* Cu2HfS3 (P2_1/m): HSE06 theoretical energy band gap 1.4 eV